## NbMoS2Se2, 2D form
GFN1-xTB (tight binding) results
density of states within about 0.2 eV of the Fermi level: 0.726 states/eV per atom

## InGaS2 (P-6m2)
SevenNet-0+D3(BJ) (machine-learned potential) results
lowest optical phonon at the zone centre (negative if imaginary): 25.47 cm⁻¹

## Cd2Sn2AsP3 (Fmm2)
HSE03 results
calculated band gap: 0.28 eV

## Na2Mn4Zn2O7 (P4_2/mnm)
DFT-r2SCAN results
net moment: 0.00 μB per atom